| Compound | Space group | System | Theory | Result |
|---|---|---|---|---|
| orthorhombic CaMnO$_{3}$ | - | evaluated at temperature T = 300 K | r2SCAN+U | upper cut-off frequency enclosing 50% of the integrated spectral thermal conductivity κ(ω) 99 cm^-1; upper cut-off frequency enclosing 90% of the integrated spectral thermal conductivity κ(ω) 295 cm^-1 |
| SrSnSiO$_{5}$ | C2/c, #15 | - | r2SCAN | phonon free energy at 50 K 77 meV atom⁻¹; phonon free energy at 100 K 75 meV atom⁻¹; phonon free energy at 200 K 66 meV atom⁻¹; phonon free energy at 298 K 51 meV atom⁻¹; phonon free energy at 600 K -31 meV atom⁻¹; phonon free energy at 1000 K -194 meV atom⁻¹ |
| L12 Ni$_{3}$Si | - | - | r2SCAN | differential Raman cross section per unit volume of the strongest line 0 ×10⁻⁹ per cm per sr; spectrally integrated Raman efficiency (all bands) 0 ×10⁻⁹ per cm per sr |
| CaAg$_{2}$S$_{2}$ | P-3m1, #164 | mobile electrons | r2SCAN + SOC | Seebeck coefficient S at T = 900 K and doping concentration 1e+18 cm⁻³ -445 μV K⁻¹; Seebeck coefficient S at T = 900 K and doping concentration 1e+19 cm⁻³ -254 μV K⁻¹; Seebeck coefficient S at T = 900 K and doping concentration 1e+20 cm⁻³ -99 μV K⁻¹ |
| Ba4PdP2 | I-42d | - | r2SCAN+rVV10 | u$_{rms}$ of Ba along c at 298 K 0.116 Å; √⟨u_⊥c²⟩ of Ba at 298 K 0.123 Å; u$_{rms}$ of Pd along c at 298 K 0.165 Å; √⟨u_⊥c²⟩ of Pd at 298 K 0.142 Å; u$_{rms}$ of P along c at 298 K 0.110 Å; √⟨u_⊥c²⟩ of P at 298 K 0.118 Å |
| C$_{2}$H$_{6}$MnO$_{6}$P$_{2}$ | P-1, #2 | evaluated at temperature T = 300 K | r2SCAN+rVV10 | phonon frequency at 50% of cumulative κ$_{lat}$ (grain size 100 nm) 57 cm^-1; phonon frequency at 90% of cumulative κ$_{lat}$ (grain size 100 nm) 156 cm^-1 |
| BaZrWO$_{6}$ | P-31c, #163 | evaluated at temperature T = 600 K | r2SCAN | percentage ratio of third-order to harmonic forces under classical thermal sampling 21; % of heat-carrying phonon scattering from 4ph processes 17; percentage of lattice thermal conductivity from wave-like tunnelling 35 |
| Ca$_{2}$SnS$_{4}$ | Pnma, #62 | mobile electrons | r2SCAN + SOC | Seebeck coefficient S at T = 600 K and doping concentration 1e+18 cm⁻³ -664 μV K⁻¹; Seebeck coefficient S at T = 600 K and doping concentration 1e+19 cm⁻³ -466 μV K⁻¹; Seebeck coefficient S at T = 600 K and doping concentration 1e+20 cm⁻³ -269 μV K⁻¹; Seebeck coefficient S at T = 600 K and doping concentration 1e+21 cm⁻³ -86 μV K⁻¹ |
| K$_{2}$Na(CO$_{3}$)(HCO$_{3}$)·2H$_{2}$O | Pnma, #62 | - | r2SCAN+rVV10 | mean onsite force constant of the potassium atoms 45 N/m; mean onsite force constant of the sodium atoms 63 N/m; mean onsite force constant of the hydrogen atoms 238 N/m; mean onsite force constant of the carbon atoms 900 N/m; mean onsite force constant of the oxygen atoms 436 N/m |
| BeSiAsP | I2$_{1}$2$_{1}$2$_{1}$, #24 | - | r2SCAN | high-frequency relative permittivity 9.16; ε$_{ion}$ 1.09; refractive index (RI) 3.03; birefringence Δn 0.020; sub-gap reflectivity R 0.253; electronic polarizability 12.4 Å³ per formula unit |
| Hf3GeO8 | P-43m | holes | HSE06 + SOC | Seebeck coefficient S at T = 300 K and doping concentration 1e+18 cm⁻³ 851 μV K⁻¹; Seebeck coefficient S at T = 300 K and doping concentration 1e+19 cm⁻³ 653 μV K⁻¹; Seebeck coefficient S at T = 300 K and doping concentration 1e+20 cm⁻³ 454 μV K⁻¹; Seebeck coefficient S at T = 300 K and doping concentration 1e+21 cm⁻³ 257 μV K⁻¹ |
| CsNdS$_{2}$ | P6$_{3}$/mmc, #194 | evaluated at temperature T = 300 K | r2SCAN+rVV10 | phonon frequency at 50% of cumulative κ$_{lat}$ (grain size 100 nm) 58 cm^-1; phonon frequency at 90% of cumulative κ$_{lat}$ (grain size 100 nm) 117 cm^-1 |